Calculated properties

- MgCoWCl7 [C2/m]: r²SCAN+U+rVV10 E$_{form}$ -1.38 eV/atom
- NiCO$_3$ [#167]: r²SCAN+rVV10 magnetization M 0.00 μB per atom
- AsClF6 [#1]: r²SCAN+D4 E$_{form}$ -1.77 eV/atom
- Li$_5$Be$_4$N$_3$ [#166]: r2SCAN density 1.43 g/cm^3, decomposition energy (negative if stable) 45 meV/atom, cohesive energy 3.83 eV/atom, DOS at E$_F$ 0.14 per eV per atom